{"compound": "non-crystalline InGaZnO₄ formed by cooling at 270 kelvin per picosecond", "system": "O atom (neighbours Ga at 1.86 Å (which has 5 O), Ga at 1.86 Å (3 O), Ga at 2.16 Å (5 O); 3.13 Å from the defect) at an O vacancy (charge 0; the missing O was bonded to 1 In and 2 Ga; nearest metals Ga at 1.4 Å, Ga at 1.5 Å, In at 2.3 Å, In at 3.3 Å and In at 3.7 Å)", "method": "r²SCAN ΔSCF", "remark": "not checked against measurements; a learned potential made the glass; includes a lasting rearrangement of the glass", "core-level O 1s binding-energy shift (relative to its element's mean in the defect-free film) [eV]": 0.17}